Q: What does RPBE on r2SCAN geometries give for Au migration by the interstitial mechanism in TaN in P-62m (remark: not checked against measurements; may not be converged with the cell's size)?
A: The solution energy at the highest saddle point, relative to bulk Au is 12.16 eV.

Task: estimate the r2SCAN meta-GGA result for Ir migration by the interstitial mechanism in HfB2 in P6/mmm (remark: not checked against measurements; may not be converged with the cell's size).
Answer: solution energy at the highest saddle point, relative to bulk Ir 12.64 eV